First-principles data

Task: estimate the r²SCAN+SOC result for hole transport in AlIn<sub>7</sub>Sb<sub>8</sub> (F-43m, No. 216) (remark: The undoped crystal's own electrons and holes change the coefficient by 10 μV/K or more up to 10¹⁸ per cm³ at 300 K, up to 10¹⁹ at 600 K and up to 10¹⁹ at 900 K, and the second set's often at heavier doping and lower temperature too. Those values, of which some even have their sign reversed, hang on the gap, and on giving electrons and holes the same relaxation time. r2SCAN usually makes a gap too narrow. HSE06 gives these bands a gap of 0.38 eV).
Answer: Seebeck coefficient at 300 K (doping 1e+18 per cm³) 361 μV/K, Seebeck coefficient at 300 K (doping 1e+19 per cm³) 222 μV/K, Seebeck coefficient at 300 K (doping 1e+20 per cm³) 76 μV/K and Seebeck coefficient at 300 K (doping 1e+21 per cm³) 25 μV/K

Task: estimate the HSE06+SOC result for hole transport in AlZn<sub>2</sub>CuS<sub>4</sub> (I-42m, No. 121).
Answer: Seebeck coefficient at 300 K (doping 1e+18 per cm³) 556 μV/K, Seebeck coefficient at 300 K (doping 1e+19 per cm³) 363 μV/K, Seebeck coefficient at 300 K (doping 1e+20 per cm³) 200 μV/K and Seebeck coefficient at 300 K (doping 1e+21 per cm³) 95 μV/K

Task: estimate the r²SCAN+SOC result for n-type conduction in ZnBiF<sub>5</sub> (C2/c, No. 15).
Answer: Seebeck coefficient at 300 K (doping 1e+18 per cm³) -579 μV/K, Seebeck coefficient at 300 K (doping 1e+19 per cm³) -381 μV/K, Seebeck coefficient at 300 K (doping 1e+20 per cm³) -193 μV/K and Seebeck coefficient at 300 K (doping 1e+21 per cm³) -59 μV/K

Q: What does r²SCAN+SOC give for n-type conduction in AlCuTeSe (I2<sub>1</sub>2<sub>1</sub>2<sub>1</sub>, No. 24)?
A: The Seebeck coefficient at 300 K (doping 1e+18 per cm³) is -274 μV/K, the Seebeck coefficient at 300 K (doping 1e+19 per cm³) is -109 μV/K and the Seebeck coefficient at 300 K (doping 1e+20 per cm³) is -32 μV/K.

Task: estimate the HSE06+SOC result for electrons in CuSbS3 (R-3).
Answer: Seebeck coefficient at 300 K (doping 1e+18 per cm³) -276 μV/K, Seebeck coefficient at 300 K (doping 1e+19 per cm³) -134 μV/K, Seebeck coefficient at 300 K (doping 1e+20 per cm³) -86 μV/K and Seebeck coefficient at 300 K (doping 1e+21 per cm³) -22 μV/K

Task: estimate the r²SCAN+SOC result for hole transport in PdSr<sub>2</sub>O<sub>3</sub> (Immm, No. 71) (remark: The undoped crystal's own electrons and holes change the coefficient by 10 μV/K or more up to 10¹⁹ per cm³ at 600 K and up to 10²⁰ at 900 K, and the second set's often at heavier doping and lower temperature too. Those values, of which some even have their sign reversed, hang on the gap, and on giving electrons and holes the same relaxation time. r2SCAN usually makes a gap too narrow. HSE06 gives these bands a gap of 2.03 eV).
Answer: Seebeck coefficient at 300 K (doping 1e+18 per cm³) 728 μV/K, Seebeck coefficient at 300 K (doping 1e+19 per cm³) 530 μV/K, Seebeck coefficient at 300 K (doping 1e+20 per cm³) 333 μV/K and Seebeck coefficient at 300 K (doping 1e+21 per cm³) 143 μV/K

Q: What does r²SCAN+SOC give for hole transport in InF<sub>2</sub> (C2/c, No. 15)?
A: The Seebeck coefficient at 300 K (doping 1e+18 per cm³) is 568 μV/K, the Seebeck coefficient at 300 K (doping 1e+19 per cm³) is 371 μV/K, the Seebeck coefficient at 300 K (doping 1e+20 per cm³) is 184 μV/K and the Seebeck coefficient at 300 K (doping 1e+21 per cm³) is 41 μV/K.

Task: estimate the r²SCAN+SOC result for holes in ZrCl4 (P2/c).
Answer: Seebeck coefficient at 300 K (doping 1e+18 per cm³) 704 μV/K, Seebeck coefficient at 300 K (doping 1e+19 per cm³) 506 μV/K, Seebeck coefficient at 300 K (doping 1e+20 per cm³) 310 μV/K and Seebeck coefficient at 300 K (doping 1e+21 per cm³) 130 μV/K

Q: What does r²SCAN+SOC give for n-type conduction in Ba<sub>2</sub>GeTe<sub>2</sub>S<sub>2</sub> (P2<sub>1</sub>/m, No. 11) (remark: The undoped crystal's own electrons and holes change the coefficient by 10 μV/K or more up to 10¹⁸ per cm³ at 900 K, and the second set's often at heavier doping and lower temperature too. Those values hang on the gap, and on giving electrons and holes the same relaxation time. r2SCAN usually makes a gap too narrow. HSE06 gives these bands a gap of 1.49 eV)?
A: The Seebeck coefficient at 300 K (doping 1e+18 per cm³) is -461 μV/K, the Seebeck coefficient at 300 K (doping 1e+19 per cm³) is -268 μV/K, the Seebeck coefficient at 300 K (doping 1e+20 per cm³) is -112 μV/K and the Seebeck coefficient at 300 K (doping 1e+21 per cm³) is -27 μV/K.

Task: estimate the r²SCAN+SOC result for electrons in Cu2HgGeTe2S2 (Fmm2) (remark: The undoped crystal's own electrons and holes change the coefficient by 10 μV/K or more up to 10¹⁹ per cm³ at 300 K, up to 10¹⁹ at 600 K and up to 10²⁰ at 900 K, and the second set's often at heavier doping and lower temperature too. Those values hang on the overlap, and on giving electrons and holes the same relaxation time. r2SCAN can close a real gap. HSE06 gives these bands a gap of 0.40 eV).
Answer: Seebeck coefficient at 300 K (doping 1e+18 per cm³) -18 μV/K, Seebeck coefficient at 300 K (doping 1e+19 per cm³) -39 μV/K and Seebeck coefficient at 300 K (doping 1e+20 per cm³) -44 μV/K

Q: What does r²SCAN+SOC give for hole transport in Bi<sub>2</sub>Ni<sub>4</sub>ZrHf<sub>2</sub>Sb<sub>2</sub> (I-42m, No. 121) (remark: The undoped crystal's own electrons and holes change the coefficient by 10 μV/K or more up to 10¹⁸ per cm³ at 600 K and up to 10¹⁹ at 900 K, and the second set's often at heavier doping and lower temperature too. Those values, of which some even have their sign reversed, hang on the gap, and on giving electrons and holes the same relaxation time. HSE06 gives these bands a gap of 0.61 eV)?
A: The Seebeck coefficient at 300 K (doping 1e+18 per cm³) is 534 μV/K, the Seebeck coefficient at 300 K (doping 1e+19 per cm³) is 336 μV/K, the Seebeck coefficient at 300 K (doping 1e+20 per cm³) is 142 μV/K and the Seebeck coefficient at 300 K (doping 1e+21 per cm³) is 50 μV/K.

Task: estimate the r²SCAN+SOC result for hole transport in GaTe (R3m, No. 160) (remark: The undoped crystal's own electrons and holes change the coefficient by 10 μV/K or more up to 10¹⁸ per cm³ at 600 K and up to 10¹⁹ at 900 K, and the second set's often at heavier doping and lower temperature too. Those values hang on the gap, and on giving electrons and holes the same relaxation time. r2SCAN usually makes a gap too narrow. HSE06 gives these bands a gap of 0.87 eV).
Answer: Seebeck coefficient at 300 K (doping 1e+18 per cm³) 350 μV/K, Seebeck coefficient at 300 K (doping 1e+19 per cm³) 169 μV/K and Seebeck coefficient at 300 K (doping 1e+20 per cm³) 55 μV/K

Q: What does r²SCAN+SOC give for n-type conduction in MoMgCa<sub>2</sub>O<sub>6</sub> (P2<sub>1</sub>/c, No. 14)?
A: The Seebeck coefficient at 300 K (doping 1e+18 per cm³) is -621 μV/K, the Seebeck coefficient at 300 K (doping 1e+19 per cm³) is -425 μV/K, the Seebeck coefficient at 300 K (doping 1e+20 per cm³) is -248 μV/K and the Seebeck coefficient at 300 K (doping 1e+21 per cm³) is -120 μV/K.

Q: What does r²SCAN+SOC give for electrons in Pb3TiO5 (P21)?
A: The Seebeck coefficient at 300 K (doping 1e+18 per cm³) is -605 μV/K, the Seebeck coefficient at 300 K (doping 1e+19 per cm³) is -408 μV/K, the Seebeck coefficient at 300 K (doping 1e+20 per cm³) is -222 μV/K and the Seebeck coefficient at 300 K (doping 1e+21 per cm³) is -65 μV/K.

Task: estimate the r²SCAN+SOC result for n-type conduction in SnCuBiS<sub>4</sub> (Imma, No. 74) (remark: The undoped crystal's own electrons and holes change the coefficient by 10 μV/K or more up to 10¹⁹ per cm³ at 300 K, up to 10²⁰ at 600 K and up to 10²⁰ at 900 K, and the second set's often at heavier doping and lower temperature too. Those values hang on the overlap, and on giving electrons and holes the same relaxation time. r2SCAN can close a real gap. HSE06 gives these bands a gap of 0.29 eV).
Answer: Seebeck coefficient at 300 K (doping 1e+18 per cm³) -10 μV/K, Seebeck coefficient at 300 K (doping 1e+19 per cm³) -30 μV/K and Seebeck coefficient at 300 K (doping 1e+20 per cm³) -68 μV/K

Task: estimate the r²SCAN+SOC result for n-type conduction in CsCl-type RuHf (remark: The undoped crystal's own electrons and holes change the coefficient by 10 μV/K or more up to 10²¹ per cm³ at 300 K, up to 10²¹ at 600 K and up to 10²¹ at 900 K, and the second set's often at heavier doping and lower temperature too. Those values, of which some even have their sign reversed, hang on the overlap, and on giving electrons and holes the same relaxation time).
Answer: Seebeck coefficient at 300 K (doping 1e+18 per cm³) 5 μV/K, Seebeck coefficient at 300 K (doping 1e+19 per cm³) 5 μV/K, Seebeck coefficient at 300 K (doping 1e+20 per cm³) 5 μV/K and Seebeck coefficient at 300 K (doping 1e+21 per cm³) 3 μV/K

Q: What does r²SCAN+SOC give for holes in RbSn2Br5 (I4/mcm)?
A: The Seebeck coefficient at 300 K (doping 1e+18 per cm³) is 678 μV/K, the Seebeck coefficient at 300 K (doping 1e+19 per cm³) is 479 μV/K, the Seebeck coefficient at 300 K (doping 1e+20 per cm³) is 284 μV/K and the Seebeck coefficient at 300 K (doping 1e+21 per cm³) is 108 μV/K.

Q: What does HSE06+SOC give for electrons in SrMgF4 (Cmc21)?
A: The Seebeck coefficient at 300 K (doping 1e+18 per cm³) is -418 μV/K, the Seebeck coefficient at 300 K (doping 1e+19 per cm³) is -226 μV/K and the Seebeck coefficient at 300 K (doping 1e+20 per cm³) is -76 μV/K.

Q: What does HSE06+SOC give for hole transport in TaLa<sub>2</sub>NaO<sub>6</sub> (P2<sub>1</sub>/c, No. 14)?
A: The Seebeck coefficient at 300 K (doping 1e+18 per cm³) is 752 μV/K, the Seebeck coefficient at 300 K (doping 1e+19 per cm³) is 553 μV/K, the Seebeck coefficient at 300 K (doping 1e+20 per cm³) is 355 μV/K and the Seebeck coefficient at 300 K (doping 1e+21 per cm³) is 162 μV/K.

Q: What does HSE06+SOC give for hole transport in BiBa<sub>2</sub>O<sub>4</sub> (P1, No. 1)?
A: The Seebeck coefficient at 300 K (doping 1e+18 per cm³) is 528 μV/K, the Seebeck coefficient at 300 K (doping 1e+19 per cm³) is 331 μV/K, the Seebeck coefficient at 300 K (doping 1e+20 per cm³) is 142 μV/K and the Seebeck coefficient at 300 K (doping 1e+21 per cm³) is 18 μV/K.

Q: What does HSE06+SOC give for n-type conduction in α-MgSO<sub>4</sub>?
A: The Seebeck coefficient at 300 K (doping 1e+18 per cm³) is -401 μV/K, the Seebeck coefficient at 300 K (doping 1e+19 per cm³) is -210 μV/K and the Seebeck coefficient at 300 K (doping 1e+20 per cm³) is -67 μV/K.

Task: estimate the r²SCAN+SOC result for holes in alpha-BaZn2As2 (Pnma) (remark: The undoped crystal's own electrons and holes change the coefficient by 10 μV/K or more up to 10¹⁸ per cm³ at 600 K and up to 10¹⁹ at 900 K, and the second set's often at heavier doping and lower temperature too. Those values, of which some even have their sign reversed, hang on the gap, and on giving electrons and holes the same relaxation time. r2SCAN usually makes a gap too narrow. HSE06 gives these bands a gap of 0.72 eV).
Answer: Seebeck coefficient at 300 K (doping 1e+18 per cm³) 370 μV/K, Seebeck coefficient at 300 K (doping 1e+19 per cm³) 192 μV/K, Seebeck coefficient at 300 K (doping 1e+20 per cm³) 88 μV/K and Seebeck coefficient at 300 K (doping 1e+21 per cm³) 26 μV/K

Task: estimate the HSE06+SOC result for hole transport in InAgGeTe<sub>4</sub> (I-4, No. 82).
Answer: Seebeck coefficient at 300 K (doping 1e+18 per cm³) 409 μV/K, Seebeck coefficient at 300 K (doping 1e+19 per cm³) 233 μV/K, Seebeck coefficient at 300 K (doping 1e+20 per cm³) 103 μV/K and Seebeck coefficient at 300 K (doping 1e+21 per cm³) 33 μV/K

Task: estimate the r²SCAN+SOC result for hole transport in ScSeS (P-1, No. 2).
Answer: Seebeck coefficient at 300 K (doping 1e+18 per cm³) 532 μV/K, Seebeck coefficient at 300 K (doping 1e+19 per cm³) 336 μV/K, Seebeck coefficient at 300 K (doping 1e+20 per cm³) 157 μV/K and Seebeck coefficient at 300 K (doping 1e+21 per cm³) 44 μV/K